Calculated properties

compound & functional & remark & result \\
\hline
film of hexagonal magnesium(0001) on tetragonal zinc germanium phosphide (101) & r2SCAN+rVV10 with HSE06 band edges & this method failed a lab check: a barrier's change between two metals on one substrate & n-type barrier height 1.02 eV; p-type barrier height 0.852 eV \\
film of orthorhombic AuSn₄(110) on tetragonal Zr₃GeO₈(101) & r2SCAN+rVV10 with HSE06 band edges & this method failed a lab check: a barrier's change between two metals on one substrate & n-type barrier height 1.80 eV; p-type barrier height 3.92 eV \\
film of cubic Co₂MnSi(110) on NaCl-type potassium hydride (110), lattice match 4 & r2SCAN+rVV10 with HSE06 band edges & this method failed a lab check: a barrier's change between two metals on one substrate & n-type barrier height 1.37 eV; p-type barrier height 3.14 eV \\
film of cubic zirconium carbide (100) on hexagonal BaAgP(0001) & r2SCAN+rVV10 with HSE06 band edges & this method failed a lab check: a barrier's change between two metals on one substrate & n-type barrier height 0.930 eV; p-type barrier height -0.195 eV \\
film of orthorhombic Pd₇Se₄(100) on monoclinic hafnium trisulfide (001), lattice match 2 & r2SCAN+rVV10 with HSE06 band edges & this method failed a lab check: a barrier's change between two metals on one substrate & n-type barrier height 0.243 eV; p-type barrier height 1.70 eV \\
molybdenum(110) in contact with ilmenite-type magnesium titanate (0001) & r2SCAN+rVV10 with HSE06 band edges & - & n-type barrier height 0.521 eV \\
film of orthorhombic yttrium monosilicide (111) on tetragonal tellurium dioxide (101) & r2SCAN+rVV10 with HSE06 band edges & this method failed a lab check: a barrier's change between two metals on one substrate & n-type barrier height 1.36 eV; p-type barrier height 2.76 eV \\
gallium antimonide (100)–cobalt disilicide interface & r2SCAN with HSE06 band edges & this method failed a lab check: a barrier's change between two contacts on one III–V crystal; this method failed a lab check: a barrier's change between two nitrides or other such compounds on Si or Ge & n-type barrier height 0.389 eV; p-type barrier height 0.149 eV \\
film of fcc copper(100) on tetragonal BaZrN₂(001) & r2SCAN+rVV10 with HSE06 band edges & this method failed a lab check: a barrier's change between two metals on one substrate & n-type barrier height 0.927 eV; p-type barrier height 1.06 eV \\
Pm-3m LaMg(100) on Fm-3m CaF2(111) & r2SCAN+rVV10 with HSE06 band edges & this method failed a lab check: a barrier's change between two metals on one substrate & n-type barrier height 1.47 eV; p-type barrier height 8.03 eV \\
Fd-3m ScNi2(110) on P-4m2 AlGaAs2(100) [zincblende (110)] & r2SCAN+rVV10 with HSE06 band edges & this method failed a lab check: a barrier's change between two metals on one substrate & n-type barrier height 0.944 eV; p-type barrier height 0.806 eV \\
P63/mmc AlTi4N3(0001) on Cmce Bi2TeO6(110) & r2SCAN+rVV10 with HSE06 band edges & this method failed a lab check: a barrier's change between two metals on one substrate & n-type barrier height 0.339 eV; p-type barrier height 2.63 eV \\
film of tetragonal pentamolybdenum trisilicide (100) on trirutile zinc antimonate (100) & r2SCAN+rVV10 with HSE06 band edges & this method failed a lab check: a barrier's change between two metals on one substrate & n-type barrier height -0.329 eV; p-type barrier height 3.14 eV \\
film of hexagonal zirconium(0001) on orthorhombic silicon disulfide (100) & r2SCAN+rVV10 with HSE06 band edges & this method failed a lab check: a barrier's change between two metals on one substrate & n-type barrier height 2.21 eV; p-type barrier height 1.67 eV \\
film of orthorhombic niobium monoboride (010) on orthorhombic indium(I) bromide (010) & r2SCAN+rVV10 with HSE06 band edges & this method failed a lab check: a barrier's change between two metals on one substrate & n-type barrier height -0.262 eV; p-type barrier height 1.57 eV \\
Ta2Si on Si(001) & r2SCAN with HSE06 band edges & - & n-type barrier height 0.319 eV; p-type barrier height 0.800 eV \\